First-principles data

| crystal | case | theory | remark | result |
|---|---|---|---|---|
| a-In–Ga–Zn–O with cation ratio In:Ga:Zn = 2:1:1 | O atom (bonded to 2 In and 1 Zn at 1.93 to 2.07 Å), defect-free, melt-quenched sample 7 | HSE06 on r2SCAN geometries | such values missed their lab check; a learned potential made the glass | C_Q(¹⁷O) 4.76 MHz |
| a-In–Ga–Zn–O with cation ratio In:Ga:Zn = 3:1:1 | O atom (bonded to 1 In, 1 Ga and 1 Zn; 3.91 Å from the defect) at interstitial H (charge -1; as a hydroxyl; nearest metals In at 2.5 Å, Zn at 2.7 Å, In at 2.7 Å, In at 2.8 Å and In at 3.1 Å) | LAK on r2SCAN geometries | such values missed their lab check; a learned potential made the glass; it may ionize in a larger cell; metals trap two of the electrons, and in HSE06 such forms are almost never as stable as charge +1; includes a lasting rearrangement of the glass | C_Q(¹⁷O) 3.96 MHz |
| amorphous indium-zinc oxide (1:3 In:Zn) | O atom (neighbours Zn at 1.93 Å (which has 4 O), Zn at 1.94 Å (4 O), Zn at 1.97 Å (4 O), Zn at 1.97 Å (4 O); 2.82 Å from the defect) at an O vacancy (charge 0; the missing O was bonded to 1 In and 3 Zn; nearest metals Zn at 1.7 Å, In at 1.9 Å, Zn at 2.1 Å, Zn at 2.4 Å and Zn at 3.2 Å) | LAK on r2SCAN geometries | such values missed their lab check; a learned potential made the glass; it may ionize in a larger cell; the sign means little, as η is near 1 | C_Q(¹⁷O) -2.48 MHz; asymmetry η_Q of the quadrupole coupling tensor 0.88 |
| amorphous In-Ga-Zn oxide (In:Ga:Zn = 1:1:2) | O atom (bonded to 3 In; 3.34 Å from the defect) at an O vacancy (charge 0; the missing O was bonded to 1 In, 1 Ga and 2 Zn; nearest metals Zn at 1.6 Å, Zn at 1.7 Å, In at 2.1 Å, Ga at 2.9 Å and Ga at 3.7 Å) | r2SCAN | such values missed their lab check; a learned potential made the glass; includes a lasting rearrangement of the glass | C_Q(¹⁷O) 3.35 MHz; asymmetry η_Q of the quadrupole coupling tensor 0.25 |
| a-In–Ga–Zn–O with cation ratio In:Ga:Zn = 4:1:1 | O atom (bonded to 2 In and 1 Ga; 2.60 Å from the defect) at an O vacancy (charge +2; the missing O was bonded to 2 In, 1 Ga and 1 Zn; nearest metals Ga at 2.3 Å, In at 2.3 Å, In at 2.5 Å, Zn at 2.7 Å and In at 3.6 Å) | HSE06 on r2SCAN geometries | such values missed their lab check; a learned potential made the glass; includes a lasting rearrangement of the glass | C_Q(¹⁷O) 5.26 MHz |
| amorphous InGaZnO4 (cooled at 3 K/ps) | O atom (bonded to 1 In, 1 Ga and 1 Zn at 1.80 to 2.16 Å), defect-free, quenched sample 2 | r2SCAN with semicore states | such values missed their lab check; a learned potential made the glass | C_Q(¹⁷O) 4.94 MHz |
| a-In–Ga–Zn–O with cation ratio In:Ga:Zn = 4:2:3 | O atom (bonded to 2 In and 1 Ga; 3.64 Å from the defect) at an O vacancy holding two H (charge +2; as one H on metal and a hydroxyl; the missing O was bonded to 3 In and 1 Zn; nearest metals In at 2.0 Å, Zn at 2.1 Å, In at 2.3 Å, In at 2.7 Å and Ga at 3.1 Å) | r2SCAN | such values missed their lab check; a learned potential made the glass | C_Q(¹⁷O) 4.01 MHz; asymmetry η_Q of the quadrupole coupling tensor 0.47 |
| a-In–Ga–Zn–O with cation ratio In:Ga:Zn = 1:2:1 | O atom (bonded to 1 In and 2 Ga; 3.09 Å from the defect) at an O vacancy (charge +2; the missing O was bonded to 1 In and 2 Ga; nearest metals Ga at 2.0 Å, In at 2.4 Å, Ga at 2.6 Å, Zn at 2.6 Å and In at 3.2 Å) | HSE06 on r2SCAN geometries | such values missed their lab check; a learned potential made the glass; includes a lasting rearrangement of the glass | C_Q(¹⁷O) 4.75 MHz |
| a-In–Ga–Zn–O with cation ratio In:Ga:Zn = 5:1:6 | O atom (neighbours Zn at 1.95 Å (which has 4 O), Zn at 2.03 Å (4 O), Zn at 2.08 Å (3 O), In at 2.21 Å (5 O); 2.55 Å from the defect) at interstitial H (charge -1; as H on metal; nearest metals Zn at 1.7 Å, Zn at 1.8 Å, Zn at 2.7 Å, Zn at 3.1 Å and Zn at 3.2 Å) | HSE06 on r2SCAN geometries | such values missed their lab check; a learned potential made the glass; usually not the lowest form at this charge | C_Q(¹⁷O) -2.40 MHz; asymmetry η_Q of the quadrupole coupling tensor 0.30 |
| amorphous In-Zn oxide (In:Zn = 2:1) | O atom (bonded to 1 In and 3 Zn at 2.00 to 2.20 Å), defect-free, quenched sample 2 | r2SCAN with semicore states | such values missed their lab check; a learned potential made the glass | C_Q(¹⁷O) -2.83 MHz |
| amorphous In-Zn oxide (In:Zn = 1:2) | O atom (bonded to 1 In and 3 Zn; 3.72 Å from the defect) at an O vacancy (charge +2; the missing O was bonded to 3 In and 1 Zn; nearest metals In at 2.3 Å, Zn at 2.5 Å, In at 2.7 Å, In at 3.2 Å and In at 3.3 Å) | r2SCAN | such values missed their lab check; a learned potential made the glass; the sign means little, as η is near 1 | C_Q(¹⁷O) 2.32 MHz; asymmetry η_Q of the quadrupole coupling tensor 0.94 |
| amorphous indium-zinc oxide (5:1 In:Zn) | O atom (bonded to 3 In and 1 Zn; 3.14 Å from the defect) at an O vacancy (charge 0; the missing O was bonded to 4 In; nearest metals In at 2.0 Å, In at 2.1 Å, In at 2.3 Å, In at 2.4 Å and In at 3.5 Å) | LAK on r2SCAN geometries | such values missed their lab check; a learned potential made the glass; it may ionize in a larger cell | C_Q(¹⁷O) 1.95 MHz |
| amorphous-phase In₂O₃ | O atom (neighbours In at 2.15 Å (which has 5 O), In at 2.17 Å (5 O), In at 2.25 Å (5 O), In at 2.37 Å (6 O); 3.68 Å from the defect) at an O vacancy holding one H (charge -1; as H on metal; the missing O was bonded to 3 In; nearest metals In at 2.1 Å, In at 2.4 Å, In at 2.5 Å, In at 3.2 Å and In at 3.6 Å) | r2SCAN | such values missed their lab check; a learned potential made the glass; it may ionize in a larger cell; metals trap two of the electrons, and in HSE06 such forms are almost never as stable as charge +1; includes a lasting rearrangement of the glass | C_Q(¹⁷O) 3.27 MHz; asymmetry η_Q of the quadrupole coupling tensor 0.65 |
| a-In–Ga–Zn–O with cation ratio In:Ga:Zn = 5:1:3 | O atom (bonded to 2 In and 1 Zn; to 1 In and 2 Zn without the defect; 2.85 Å from the defect) at interstitial H (charge -1; as a hydroxyl; nearest metals Zn at 2.4 Å, In at 2.6 Å, Zn at 2.6 Å, In at 2.7 Å and Zn at 2.9 Å) | HSE06 on r2SCAN geometries | such values missed their lab check; a learned potential made the glass; it may ionize in a larger cell; metals trap two of the electrons, and in HSE06 such forms are almost never as stable as charge +1; includes a lasting rearrangement of the glass | C_Q(¹⁷O) -4.20 MHz |
| a-In–Ga–Zn–O with cation ratio In:Ga:Zn = 10:1:1 | O atom (bonded to 4 In; 2.99 Å from the defect) at an O vacancy holding two H (charge +2; as one H on metal and a hydroxyl; the missing O was bonded to 2 In, 1 Ga and 1 Zn; nearest metals In at 2.1 Å, Zn at 2.2 Å, In at 2.2 Å, Ga at 2.4 Å and Ga at 3.7 Å) | r2SCAN | such values missed their lab check; a learned potential made the glass | C_Q(¹⁷O) 1.88 MHz; asymmetry η_Q of the quadrupole coupling tensor 0.27 |
| amorphous indium-gallium oxide (1:1 In:Ga) | O atom (bonded to 2 In and 2 Ga; 3.06 Å from the defect) at an O vacancy holding one H (charge -1; as H on metal; the missing O was bonded to 1 In and 2 Ga; nearest metals In at 1.5 Å, Ga at 1.7 Å, Ga at 2.7 Å, Ga at 3.5 Å and In at 3.7 Å) | HSE06 on r2SCAN geometries | such values missed their lab check; a learned potential made the glass; metals trap two of the electrons, and in HSE06 such forms are almost never as stable as charge +1 | C_Q(¹⁷O) -2.57 MHz |